DFT results

Calculations on AuInTe<sub>2</sub> (R-3m) with r2SCAN+rVV10 yield a formation energy of -0.19 eV/atom.
Calculations on Ca<sub>2</sub>B<sub>6</sub>O<sub>11</sub> (P2<sub>1</sub>/c) with HSE06 yield a calculated band gap of 7.52 eV.